Simulation summary

| Formula | Space group | Case | Method | Result |
|---|---|---|---|---|
| Be4Si3CN8 | No. 5 | -1.2% uniaxial strain along [001] | r2SCAN | distance from beryllium to the furthest atom in its first coordination sphere 1.888 angstrom; average lateral strain 0.247 % |
| Zn3BeS2Se2 | No. 35 | -1% biaxial strain in the (001) plane | r2SCAN | distance from beryllium to the furthest atom in its first coordination sphere 2.253 angstrom; (001) out-of-plane strain 1.075 % |